Simulation summary

crystal	symmetry	case	method	remark	²⁷Al quadrupolar coupling constant [MHz]	site spin magnetisation (Voronoi-cell integration) [electrons]
wurtzite AlN	P63mc	C on Al's site, charge +2, spin 1/2, about Cs symmetry, nucleus: Al with 4 N at 1.85 to 2.04 Å, 5.15 Å from the atom with the most spin, mean of 2 alike	DD-PBE0 on HSE06 geometries	-	12.5	0.000
α-Al<sub>2</sub>O<sub>3</sub>	-	H in an interstitial position next to a C-on-Al substitution, charge -1, spin 1/2, about C1 symmetry, nucleus: Al with 6 O at 1.84 to 2.13 Å, 3.08 Å from the atom with the most spin	PBEsol on HSE06 geometries	this charge is never the stable one	4.99	0.006